Computed values

Co1 Ge2 Ni3 Si2 (Amm2, orthorhombic), neutral vacancy on the Si sublattice (10-fold site), 32-atom host supercell | r²SCAN | mean outward shift of the defect site's first shell of neighbours 0.059 Å | largest shift of a host atom 0.247 Å
Ag1 Mo6(010) slab (Fmmm, orthorhombic), 11.0 Å thick film | r2SCAN+D3(BJ)-ATM | computed band gap 0.00 eV
Ag2 Cu1 In1 Se4(100) slab (I-42m, tetragonal), 10.7 Å thick film | PET-OMAD-S (machine-learned potential) | surface energy 0.38 J/m²
KCNSe (P21/c), (010) surface, 7.5 Å film | r2SCAN+D3(BJ)-ATM | electron affinity 1.25 eV